Compound; Space group; Theory; Result
InGa2BP4; P-42m; PBE0; calculated E_gap 2.0 eV
Sr3CuPtO6; C2/c; DFT-PBEsol; largest atomic spin magnetic moment 0.561 μB